{"compound": "one Co atom on free-standing monolayer h-BN with a four-atom hole (one N and its three neighbours) whose 6 rim atoms each carry one H", "method": "r²SCAN+rVV10", "remark": "this method missed its lab check", "adsorption energy at the most stable site, relative to the isolated atom (positive = bound) [eV]": 0.82, "ΔE_TS for atom permeation, referenced to the gas-phase atom [eV]": -0.08, "adsorption energy at the most stable site relative to bulk Co, negative if more stable than the bulk [eV]": 4.08, "E_f of the penetration transition state (μ_Co = bulk Co) [eV]": 4.81, "energy at the global minimum site vs. adatom on the pristine sheet [eV]": -0.06, "saddle-point energy for permeation through the sheet, relative to an adatom on the pristine sheet [eV]": 0.68}